[r²SCAN] monoclinic PuTl₂KF₆ in #12: net magnetization = 0.50 μB per atom